Within r²SCAN, Ga_As near the interface of Al₂O₃-capped, cation-terminated In₀.₅Ga₀.₅As(001) (8.0 Å into the In0.5Ga0.5As from interface 1, the upper cation-terminated (001) face of In0.5Ga0.5As against Al2O3, at a site bonded to 2 Ga + 2 In) (remark: one site in one model; one charge is only metastable; the same calculation in HSE06 missed its lab check) is found to have a transition level above valence band of In0.5Ga0.5As (+1/0) of -0.22 eV, a transition level above valence band of In0.5Ga0.5As (0/-1) of 0.22 eV and a transition level above valence band of In0.5Ga0.5As (-1/-2) of 0.59 eV.